Calculated properties

[r2SCAN+rVV10] bare (0001) face of ruthenium, reaction CHO2* → H* + CO2 at a full inhibitor layer of HCOOH (bound by HCOOH → CHO2* + ½ H2; 7.6 per nm²), 1.57 nm² supercell: C-H distance at the transition state (a bond that the reaction breaks) = 1.67 Å, O-Ru distance at the transition state (a bond that the reaction breaks, shorter of two) = 2.10 Å, O-Ru distance at the transition state (a bond that the reaction breaks, longer of two) = 2.11 Å, lower bound on the transition state's imaginary frequency = 523 cm-1, zero-point correction to the activation barrier = -0.18 eV
[r2SCAN+rVV10] bare (110) face of tungsten, reaction Hthd → C11H19O2* + H* (in which further bonds part too; Hthd = 2,2,6,6-tetramethyl-3,5-heptanedione (enol)), 1.48 nm² supercell: C-H distance at the transition state (a bond that the reaction breaks) = 1.53 Å, lower bound on the transition state's imaginary frequency = 1113 cm-1, zero-point correction to the transition-state energy (relative to the separated reactants) = -0.29 eV